Simulation summary

| formula | symmetry | system | functional | remark | result |
|---|---|---|---|---|---|
| monoclinic La6CAs2 | P21/c, no. 14 | - | r²SCAN+rVV10 | - | density of states at the Fermi energy 0.57 per eV per atom; γ_bare 12.06 mJ/(mol K²) |
| BaAuIn2Sn | I4mm | - | DFT-r2SCAN | - | electric field gradient V_zz at Au -6.33 ×10²¹ V/m²; electric field gradient asymmetry η at the gold nucleus 0.00 |
| rhombohedral ZnAuAgBa | R3m, no. 160 | - | DFT-r2SCAN | - | electric field gradient V_zz at Au 26.6 ×10²¹ V/m²; electric field gradient asymmetry η at the gold nucleus 0.00; magnitude of C_Q(Au) 351 MHz; Au NQR frequency ν_NQR (highest line) 176 MHz |
| triclinic UAu2KI8 | P-1, no. 2 | - | r²SCAN+rVV10 | - | electric field gradient V_zz at Au -27.2 ×10²¹ V/m²; electric field gradient asymmetry η at the gold nucleus 0.69 |
| monoclinic Ag2Sr8Ge | Cm, no. 8 | - | DFT-r2SCAN | - | density of states at the Fermi energy 0.51 per eV per atom; γ_bare 13.2 mJ/(mol K²) |
| LiOsO3 | R-3c | 189Os Mössbauer spectrum | DFT-r2SCAN | - | nuclear quadrupole coupling constant of osmium 2.13 mm/s; electric field gradient V_zz at Os 2.99 ×10²¹ V/m²; electric field gradient asymmetry η at the osmium nucleus 0.00 |
| rhombohedral ZnHg4Te5 | R3m, no. 160 | hole carriers | r²SCAN with spin–orbit coupling | The undoped crystal's own electrons and holes change the coefficient by 10 μV/K or more up to 10¹⁹ per cm³ at 300 K, up to 10¹⁹ at 600 K and up to 10²⁰ at 900 K, and the second set's often at heavier doping and lower temperature too. Those values, of which some even have their sign reversed, hang on the overlap, and on giving electrons and holes the same relaxation time. r2SCAN can close a real gap | maximum power factor per unit relaxation time (PF/τ) at 300 K 2.4 ×10¹⁰ W/(m K² s); maximum power factor per unit relaxation time (PF/τ) at 600 K 8.8 ×10¹⁰ W/(m K² s); maximum power factor per unit relaxation time (PF/τ) at 900 K 19 ×10¹⁰ W/(m K² s) |
| single-layer PbI2 in contact with Pt(110) | - | - | r²SCAN+rVV10 with HSE06 band edges | the sheet didn't stay whole; this method failed a lab check: a barrier's change between two contacts, against spectra | n-type SBH 0.722 eV |
| Zr2FeZn3 | R-3m | - | r²SCAN with spin–orbit coupling | - | m_L(Zr) with spins along the c direction -0.024 Bohr magnetons; m_L(Fe) with spins along the c direction 0.058 Bohr magnetons; m_orb(Zr) for M ∥ a -0.020 Bohr magnetons; m_orb(Fe) for M ∥ a 0.057 Bohr magnetons |
| orthorhombic MnRbAsO | Pmc21, no. 26 | - | r²SCAN shifted to the HSE06 gap | - | refractive index n (λ = 589 nm) 2.27 |
| NiRhPd6 | P4/mmm | - | DFT-r2SCAN | - | net spin moment 0.6 Bohr magnetons per atom |
| Cd2Ge2AsP3 | C2 | - | DFT-r2SCAN | - | rms vibrational amplitude of cadmium along a single axis at T = 0 K 0.044 Å; rms vibrational amplitude of germanium along a single axis at T = 0 K 0.041 Å; rms vibrational amplitude of arsenic along a single axis at T = 0 K 0.041 Å; rms vibrational amplitude of phosphorus along a single axis at T = 0 K 0.049 Å |
| tetragonal In2CuAsS2 | I-4m2, no. 119 | hole carriers | HSE06 with spin–orbit coupling | - | absolute Seebeck coefficient S(T = 900 K) at doping level N = 1e+18 cm⁻³ -63 uV/K; absolute Seebeck coefficient S(T = 900 K) at doping level N = 1e+19 cm⁻³ 495 uV/K; absolute Seebeck coefficient S(T = 900 K) at doping level N = 1e+20 cm⁻³ 339 uV/K; absolute Seebeck coefficient S(T = 900 K) at doping level N = 1e+21 cm⁻³ 157 uV/K |
| BaGeO3 | P212121 | interstitial Ba, in the growth that favours it most | r²SCAN with HSE06 band edges | further charges may be stable | midgap formation energy 1.81 eV |
| CuGe2P3 | Imm2 | - | DFT-r2SCAN | - | rms vibrational amplitude of copper along a single axis at T = 298 K 0.091 Å; rms vibrational amplitude of germanium along a single axis at T = 298 K 0.079 Å; rms vibrational amplitude of phosphorus along a single axis at T = 298 K 0.080 Å |
| rhombohedral Fe8MgSc3 | R3m, no. 160 | - | r²SCAN with spin–orbit coupling | - | magnetocrystalline anisotropy K -0.067 MJ/m³; magneto-crystalline anisotropy energy E_MCA -0.0092 meV per magnetic atom |
| orthorhombic Ce2CN3Cl | Cmmm, no. 65 | calculated at 600 K | DFT-r2SCAN | - | frequency ω at which the normalized cumulative κ_L of 100 nm grains reaches 90% 189 1/cm |
| Mg6PdO8 | Fm-3m | holes | HSE06 with spin–orbit coupling | The holes are so heavy that they may hop rather than move in bands, which the calculation assumes | absolute Seebeck coefficient S(T = 600 K) at doping level N = 1e+18 cm⁻³ 905 uV/K; absolute Seebeck coefficient S(T = 600 K) at doping level N = 1e+19 cm⁻³ 707 uV/K; absolute Seebeck coefficient S(T = 600 K) at doping level N = 1e+20 cm⁻³ 509 uV/K; absolute Seebeck coefficient S(T = 600 K) at doping level N = 1e+21 cm⁻³ 314 uV/K |
| tetragonal In3Pt12Co | P4/mmm, no. 123 | - | r²SCAN with spin–orbit coupling | - | m_L(Co) with spins along the c direction 0.055 Bohr magnetons; Co orbital moment for magnetization along [110] 0.048 Bohr magnetons |
| orthorhombic Au2Pt2La5 | Cmce, no. 64 | - | DFT-r2SCAN | - | electric field gradient V_zz at Pt 14.9 ×10²¹ V/m²; electric field gradient asymmetry η at the platinum nucleus 0.14; electric field gradient V_zz at Au 15.7 ×10²¹ V/m²; electric field gradient asymmetry η at the gold nucleus 0.97; magnitude of C_Q(Au) 208 MHz; Au NQR frequency ν_NQR (highest line) 119 MHz |
| tetragonal Zn3PtLa4 | P4/mmm, no. 123 | - | DFT-r2SCAN | - | electric field gradient V_zz at Pt -6.25 ×10²¹ V/m²; electric field gradient asymmetry η at the platinum nucleus 0.00 |
| tetragonal IrCo8 | I4/mmm, no. 139 | - | r²SCAN with spin–orbit coupling | - | magnetocrystalline anisotropy K -1.50 MJ/m³; magneto-crystalline anisotropy energy E_MCA -0.12 meV per magnetic atom |
| orthorhombic CuIrB | Fdd2, no. 43 | - | DFT-r2SCAN | - | electric field gradient V_zz at Ir 18.0 ×10²¹ V/m²; electric field gradient asymmetry η at the iridium nucleus 0.95; magnitude of C_Q(Ir) 356 MHz; Ir NQR frequency ν_NQR (highest line) 203 MHz |
| tetragonal Be2TeS | I-42d, no. 122 | - | DFT-r2SCAN | - | refractive index n_⊥ for polarisation normal to c 2.484; n_c 2.491 |